Task: estimate the r²SCAN result for LiBePO4 [I-4].
Answer: average volume per atom 10 Å3/atom

Q: What does r²SCAN give for SrMo6Se4S4 [P1]?
A: The C24 is -12.3 GPa, the C25 is -6.4 GPa, the C26 is 7.5 GPa, the C34 is -6.4 GPa, the C35 is -13.3 GPa and the C36 is 7.7 GPa.

Task: estimate the r²SCAN result for Mg3Pd2Sn2 [C2/m].
Answer: calculated Eg^SOC 0.00 eV

Q: What does r2SCAN+rVV10 give for KCuAuBr6 [P1]?
A: The formation enthalpy is -0.6 eV per atom.

Q: What does r2SCAN+rVV10 give for zinc telluride (ZnTe) [Cmcm]?
A: The real permittivity ε′ at 633 nm is 14 and the imaginary relative permittivity (2nk) at 633 nm is 3.7.

Q: What does r²SCAN give for NaBiSiS4 [P2_1/c]?
A: The absolute value of the nuclear quadrupole coupling constant of bismuth is 135 MHz, the highest Bi NQR frequency is 21.0 MHz, the electric field gradient (EFG) Vzz at silicon nuclei is -1.51 ×10²¹ V/m² and the EFG asymmetry parameter η at the Si site is 0.88.

Q: What does r²SCAN give for CaAu2 [P6_3/mmc]?
A: The dip position in the reflection spectrum is 710 nm and the reflectance R(λ_dip) is 44 %.

Task: estimate the r²SCAN result for Pd2AuBi [Fm-3m].
Answer: shortest Pd–Au bond length 2.87 Å and shortest Pd–Bi bond length 2.87 Å